Computed values

Q: What does HSE06 hybrid DFT give for α-Sn (at 2 GPa)?
A: The DOS near E_F (about ±0.2 eV) is 0.007 states/eV per atom.